non-crystalline Ga-Zn oxide of metal composition Ga:Zn = 5:1, Ga atom (bonded to 4 O; 3.14 Å from the defect) at an O vacancy (charge 0; the missing O was bonded to 3 Ga; nearest metals Ga at 1.5 Å, Ga at 1.7 Å, Ga at 2.4 Å, Ga at 3.1 Å and Ga at 3.4 Å)
functional: LAK on r2SCAN geometries
remark: such values missed their lab check; a learned potential made the glass
⁷¹Ga QCC (C_Q): 17.4 MHz

amorphous phase of In-Ga-Zn-O with 2:3:1 cation stoichiometry, Ga atom (bonded to 5 O at 1.89 to 2.13 Å), defect-free, quenched sample 4
functional: LAK on r2SCAN geometries
remark: such values missed their lab check; a learned potential made the glass
⁷¹Ga QCC (C_Q): -11.2 MHz

non-crystalline Ga-Zn oxide of metal composition Ga:Zn = 2:1, Ga atom (bonded to 5 O; to 4 O without the defect; 2.49 Å from the defect) at interstitial H (charge -1; as a hydroxyl; nearest metals Ga at 2.5 Å, Zn at 2.6 Å, Ga at 2.7 Å, Zn at 2.7 Å and Zn at 2.9 Å)
functional: HSE06 on r2SCAN geometries
remark: such values missed their lab check; a learned potential made the glass; metals trap two of the electrons; includes a lasting rearrangement of the glass
⁷¹Ga QCC (C_Q): -17.5 MHz

a-Ga2O3, Ga atom (with a share of the trapped electrons; neighbours O at 1.91, 1.93 and 1.95 Å; nearest metal Ga at 2.45 Å; 1.14 Å from the defect) at an O vacancy with one H 2.5 Å away (charge -1; as H on metal; the missing O was bonded to 3 Ga; the metals nearest to the vacant site are Ga at 1.1 Å, Ga at 1.6 Å, Ga at 2.5 Å, Ga at 3.1 Å and Ga at 3.4 Å)
functional: HSE06 on r2SCAN geometries
remark: such values missed their lab check; a learned potential made the glass; metals trap two of the electrons
⁷¹Ga QCC (C_Q): -16.4 MHz
electric field gradient asymmetry parameter: 0.62